DFT results

[harmonic transition-state theory on optB88-vdW//rev-vdW-DF2] cyclo[C(CH2O)CHCHCHCH]_ads → cyclo[C(CH2)CHCHCHCH]_ads + O_ads at the iridium (100) surface (remark: the same calculation in rev-vdW-DF2 missed its lab check on barriers; the barrier may be too low, as DFT didn't follow the whole path): log10 of the forward rate constant in s⁻¹ (200 °C) = 5.5, log10 of the forward rate constant in s⁻¹ (300 °C) = 6.9, log10 of the forward rate constant in s⁻¹ (400 °C) = 7.9, log10 of the backward rate constant in s⁻¹ (300 °C, per site at unit coverages) = 3.8
[harmonic transition-state theory on RPBE//rev-vdW-DF2] reaction H2* → 2 H* on Si-terminated NiSi2(111) precovered with 7.8 Cl per nm², 1.15 nm² cell (remark: a stray imaginary mode, so a lower structure may lie near; DFT didn't follow the whole path): log10 of the forward rate constant in s⁻¹ (200 °C) = -4.5, log10 of the forward rate constant in s⁻¹ (300 °C) = -1.8, log10 of the forward rate constant in s⁻¹ (400 °C) = 0.1, log10 of the backward rate constant in s⁻¹ (300 °C, per site at unit coverages) = 6.7, log10 of the reaction probability per collision from the gas (300 °C, if the layer doesn't block it) = -13.7
[harmonic transition-state theory on optB88-vdW//rev-vdW-DF2] the reaction Si2H6* → SiH3SiH2* + H* on Mo(321) precovered with 6.3 I per nm², 1.11 nm² cell (remark: the same calculation in rev-vdW-DF2 missed its lab check on clean surfaces' barriers; the layer rearranges into a higher form than its reference, and a lower one may exist; an adsorbate has partly split; an adsorbed state may be short-lived; it may split as it lands; the saddle is mainly another motion than the bond's breaking): log10 of the forward rate constant in s⁻¹ (200 °C) = 11.5, log10 of the forward rate constant in s⁻¹ (300 °C) = 11.8, log10 of the forward rate constant in s⁻¹ (400 °C) = 12.1
[harmonic transition-state theory on rev-vdW-DF2] reaction Rh(Me-amd)(CO)2* + O* → Rh(Me-amd)(CO)* + CO2* on Rh(111), Me-amd: N,N'-dimethylacetamidinate (remark: this method missed its lab check on barriers; a ligand is bound by another atom than usual; the saddle is only one stage's, and another may be higher; DFT didn't follow the whole path): log10 of the forward rate constant in s⁻¹ (200 °C, per site at unit coverages) = -3.4, log10 of the forward rate constant in s⁻¹ (300 °C, per site at unit coverages) = -0.4, log10 of the forward rate constant in s⁻¹ (400 °C, per site at unit coverages) = 1.7
[harmonic transition-state theory on RPBE//rev-vdW-DF2] the reaction Ru(C2H5)Cp(CO)2* → Ru(CH3CH)Cp(CO)2* + H* on Ru(10-11) (remark: the barrier may be far too high, as the path may not begin at the reactant's lowest pose): log10 of the forward rate constant in s⁻¹ (200 °C) = 8.7, log10 of the forward rate constant in s⁻¹ (300 °C) = 9.5, log10 of the forward rate constant in s⁻¹ (400 °C) = 10.2, log10 of the reaction probability per collision from the gas (300 °C) = -3.7
[harmonic transition-state theory on r2SCAN+rVV10//rev-vdW-DF2] reaction cyclo[CH2CH2CH2CH2CH2CH]* → cyclo[CH2CH2CH2CH2CHCH]* + H* on Si-terminated Mo5Si3(110) (remark: the same calculation in rev-vdW-DF2 missed its lab check on barriers; the barrier may be too low, as DFT didn't follow the whole path): log10 of the forward rate constant in s⁻¹ (200 °C) = 1.8, log10 of the forward rate constant in s⁻¹ (300 °C) = 3.7, log10 of the forward rate constant in s⁻¹ (400 °C) = 5.1, log10 of the backward rate constant in s⁻¹ (300 °C, per site at unit coverages) = -1.1
[harmonic transition-state theory on RPBE//rev-vdW-DF2] *HCO → *CO + *H on Ni2Al3(10-11) (Al-terminated) (remark: a much lower path may exist): log10 of the forward rate constant in s⁻¹ (200 °C) = 1.7, log10 of the forward rate constant in s⁻¹ (300 °C) = 4.0, log10 of the forward rate constant in s⁻¹ (400 °C) = 5.6, log10 of the backward rate constant in s⁻¹ (300 °C, per site at unit coverages) = 10.7
[harmonic transition-state theory on RPBE//rev-vdW-DF2] ring-opening of surface-bound cyclo[CCCHCHCH] into CHCHCHCC* on the hafnium/nitrogen-terminated (100) facet of HfN (remark: the saddle has no imaginary mode on a rigid slab; the barrier may be too low, as DFT didn't follow the whole path): log10 of the forward rate constant in s⁻¹ (200 °C) = 0.1, log10 of the forward rate constant in s⁻¹ (300 °C) = 2.4, log10 of the forward rate constant in s⁻¹ (400 °C) = 4.1, log10 of the backward rate constant in s⁻¹ (300 °C) = 4.6
[harmonic transition-state theory on rev-vdW-DF2] C5H6(ad) → C5H5(ad) + H(ad) on the (111) facet of Cu (remark: this method missed its lab check on barriers): log10 of the forward rate constant in s⁻¹ (200 °C) = 7.9, log10 of the forward rate constant in s⁻¹ (300 °C) = 8.8, log10 of the forward rate constant in s⁻¹ (400 °C) = 9.5, log10 of the backward rate constant in s⁻¹ (300 °C, per site at unit coverages) = 4.4, log10 of the reaction probability per collision from the gas (300 °C) = -2.9
[harmonic transition-state theory on optB88-vdW//rev-vdW-DF2] fragmentation CHOH(a) → CH(a) + OH(a) on (210)-oriented HfSi with silicon termination (axis convention b < c < a) (remark: the same calculation in rev-vdW-DF2 missed its lab check on barriers): log10 of the forward rate constant in s⁻¹ (200 °C) = 11.8, log10 of the forward rate constant in s⁻¹ (300 °C) = 12.1, log10 of the forward rate constant in s⁻¹ (400 °C) = 12.3, log10 of the backward rate constant in s⁻¹ (300 °C, per site at unit coverages) = -2.6
[harmonic transition-state theory on r2SCAN+rVV10//rev-vdW-DF2] scission of surface-bound C2H5 into surface-bound CH3 and CH2 on the Al/Ru termination of RuAl(110) (remark: the same calculation in rev-vdW-DF2 missed its lab check on barriers; the slab's lower magnetic state isn't used): log10 of the forward rate constant in s⁻¹ (200 °C) = 1.0, log10 of the forward rate constant in s⁻¹ (300 °C) = 3.2, log10 of the forward rate constant in s⁻¹ (400 °C) = 4.8, log10 of the backward rate constant in s⁻¹ (300 °C, per site at unit coverages) = 2.2
[harmonic transition-state theory on RPBE//rev-vdW-DF2] *SiF(CH3)3 → *Si(CH3)3 + *F over Pt(111) (remark: the reactant is unbound in this method, so this means little): log10 of the forward rate constant in s⁻¹ (200 °C) = -7.4, log10 of the forward rate constant in s⁻¹ (300 °C) = -4.0, log10 of the forward rate constant in s⁻¹ (400 °C) = -1.6
[harmonic transition-state theory on RPBE//rev-vdW-DF2] Si2H6(a) → SiH3SiH2(a) + H(a) on Si-terminated CoSi2(111) predosed to a coverage of 9.9 Cl atoms/nm², 1.12 nm² cell (remark: the surface itself rearranges; the layer has a lower arrangement that the search missed; the layer rearranges into a higher form than its reference, and a lower one may exist; may include a further rebuilding of the surface; a lower path may have been missed; the reactant is unbound in this method, so this means little): log10 of the forward rate constant in s⁻¹ (200 °C) = -17.4, log10 of the forward rate constant in s⁻¹ (300 °C) = -12.4, log10 of the forward rate constant in s⁻¹ (400 °C) = -9.0
[harmonic transition-state theory on optB88-vdW//rev-vdW-DF2] SiH3CH3* → SiH2CH3* + H* step on Si-terminated TaSi2(10-12) at a N(CH3)2 precoverage of 3.9 nm⁻², 1.53 nm² cell (remark: the same calculation in rev-vdW-DF2 missed its lab check on clean surfaces' barriers; an adsorbed state may be short-lived; the surface itself rearranges; the layer rearranges into a higher form than its reference, and a lower one may exist; getting through the layer probably has a higher barrier): log10 of the forward rate constant in s⁻¹ (200 °C) = 8.7, log10 of the forward rate constant in s⁻¹ (300 °C) = 9.1, log10 of the forward rate constant in s⁻¹ (400 °C) = 9.3
[harmonic transition-state theory on RPBE//rev-vdW-DF2] surface reaction SiH2I2(ad) → SiHI2(ad) + H(ad) on the Si termination of C54-TiSi2(111) in the presence of 15.4 preadsorbed F atoms per nm², 1.36 nm² cell (remark: the surface itself rearranges; the layer rearranges into a lower form than its reference; the layer has a lower arrangement that the search missed; counts from the reactant's rearranged layer; the top may be too high, as its layer is in a higher form than the reactant's; may include a further rebuilding of the surface; the reactant is unbound in this method, so this means little): log10 of the forward rate constant in s⁻¹ (200 °C) = -0.5, log10 of the forward rate constant in s⁻¹ (300 °C) = 1.8, log10 of the forward rate constant in s⁻¹ (400 °C) = 3.5
[harmonic transition-state theory on rev-vdW-DF2] reaction Al(CH3)2* → Al(CH3)* + CH3* on Al/Cu-terminated η2-CuAl(001) (axes b < c < a) (remark: this method missed its lab check on barriers): log10 of the forward rate constant in s⁻¹ (200 °C) = 9.5, log10 of the forward rate constant in s⁻¹ (300 °C) = 10.2, log10 of the forward rate constant in s⁻¹ (400 °C) = 10.7, log10 of the backward rate constant in s⁻¹ (300 °C, per site at unit coverages) = 7.5
[harmonic transition-state theory on RPBE//rev-vdW-DF2] SiCl2N(CH3)2* → SiClN(CH3)2* + Cl* on Si/Ti-terminated Ti5Si3(0001) (remark: the program warned about an electronic state; the barrier may be too low, as DFT didn't follow the whole path): log10 of the forward rate constant in s⁻¹ (200 °C) = 4.1, log10 of the forward rate constant in s⁻¹ (300 °C) = 5.7, log10 of the forward rate constant in s⁻¹ (400 °C) = 6.8, log10 of the backward rate constant in s⁻¹ (300 °C, per site at unit coverages) = -4.3
[harmonic transition-state theory on optB88-vdW//rev-vdW-DF2] decomposition of SiI3N(C(CH3)(NCH(CH3)2))(CH(CH3)2)* to iPr-amd* and SiI3* on the Ni/Si termination of NiSi(010) (b < a < c axis convention), iPr-amd: N,N'-diisopropylacetamidinate (remark: the same calculation in rev-vdW-DF2 missed its lab check on barriers; the surface itself rearranges; a lower, chelated state may have been missed; a lower path, on which other bonds change too, may exist; only an estimate, as no saddle converged; further bonds break past the saddle): log10 of the forward rate constant in s⁻¹ (200 °C) = 5.0, log10 of the forward rate constant in s⁻¹ (300 °C) = 6.2, log10 of the forward rate constant in s⁻¹ (400 °C) = 7.1
[harmonic transition-state theory on optB88-vdW//rev-vdW-DF2] the reaction cyclo[CH2CH2CH2CH2CHCH]* → cyclo[CH2CH2CH2CHCHCH]* + H* on Mo/Si-terminated tetragonal MoSi2(110) (remark: the same calculation in rev-vdW-DF2 missed its lab check on barriers): log10 of the forward rate constant in s⁻¹ (200 °C) = 5.5, log10 of the forward rate constant in s⁻¹ (300 °C) = 6.8, log10 of the forward rate constant in s⁻¹ (400 °C) = 7.8, log10 of the backward rate constant in s⁻¹ (300 °C, per site at unit coverages) = 8.3, log10 of the reaction probability per collision from the gas (300 °C) = -0.4
[harmonic transition-state theory on optB88-vdW//rev-vdW-DF2] reaction cyclo[C(CH2CH3)CH2CH2CH2CH]* → cyclo[C(CH2CH3)CH2CH2CHCH]* + H* on Al-terminated NiAl(100) (remark: the same calculation in rev-vdW-DF2 missed its lab check on barriers): log10 of the forward rate constant in s⁻¹ (200 °C) = 5.1, log10 of the forward rate constant in s⁻¹ (300 °C) = 6.5, log10 of the forward rate constant in s⁻¹ (400 °C) = 7.5, log10 of the backward rate constant in s⁻¹ (300 °C, per site at unit coverages) = 2.3, log10 of the reaction probability per collision from the gas (300 °C) = 0.0
[harmonic transition-state theory on r2SCAN+rVV10//rev-vdW-DF2] the reaction Al(CH3)3* + ZrI4* → Al(CH3)3I* + ZrI3* on Al-terminated D023-ZrAl3(110) (remark: the same calculation in rev-vdW-DF2 missed its lab check on barriers; close to its periodic image, so may depend on the cell's size; the path's real top is probably higher; only an estimate, as no saddle converged): log10 of the forward rate constant in s⁻¹ (200 °C, per site at unit coverages) = -8.3, log10 of the forward rate constant in s⁻¹ (300 °C, per site at unit coverages) = -4.9, log10 of the forward rate constant in s⁻¹ (400 °C, per site at unit coverages) = -2.4
[harmonic transition-state theory on r2SCAN+rVV10//rev-vdW-DF2] Al(C2H5)3* → Al(C2H5)2* + C2H5* on Cl-precovered, Al-terminated Al3Ta(110) (7.2 Cl/nm²), 1.4 nm² cell (remark: the same calculation in rev-vdW-DF2 missed its lab check on clean surfaces' barriers; the surface itself rearranges; the layer rearranges into a lower form than its reference; the barrier may be far too high, as the path may not begin at the reactant's lowest pose; counts from the reactant's rearranged layer; the top may be too high, as its layer is in a higher form than the reactant's; may include a further rebuilding of the surface; may be too fast, as any rise to the separated fragments isn't counted): log10 of the forward rate constant in s⁻¹ (200 °C) = 3.1, log10 of the forward rate constant in s⁻¹ (300 °C) = 4.6, log10 of the forward rate constant in s⁻¹ (400 °C) = 5.6
[harmonic transition-state theory on r2SCAN+rVV10//rev-vdW-DF2] reaction Cu(iPr-amd)* → Cu* + iPr-amd* on Al-terminated θ-CuAl2(001) precovered with 2.7 CH3CH(CH2)CH3 per nm², 1.83 nm² cell, iPr-amd: N,N'-diisopropylacetamidinate (remark: the same calculation in rev-vdW-DF2 missed its lab check on clean surfaces' barriers; the surface itself rearranges; the layer rearranges into a lower form than its reference; counts from the reactant's rearranged layer; the search may have missed a lower arrangement of the layer; may be too fast, as any rise to the separated fragments isn't counted): log10 of the forward rate constant in s⁻¹ (200 °C) = 3.2, log10 of the forward rate constant in s⁻¹ (300 °C) = 4.8, log10 of the forward rate constant in s⁻¹ (400 °C) = 5.9
[harmonic transition-state theory on RPBE//rev-vdW-DF2] MoF5* → MoF4* + F* step on Si-terminated Mo3Si(110) at a N(CH3)2 precoverage of 3.0 nm⁻², 1.35 nm² cell (remark: the layer rearranges into a higher form than its reference, and a lower one may exist; may be too fast, as any rise to the separated fragments isn't counted): log10 of the forward rate constant in s⁻¹ (200 °C) = 11.0, log10 of the forward rate constant in s⁻¹ (300 °C) = 11.4, log10 of the forward rate constant in s⁻¹ (400 °C) = 11.6, log10 of the reaction probability per collision from the gas (300 °C, if the layer doesn't block it) = -0.5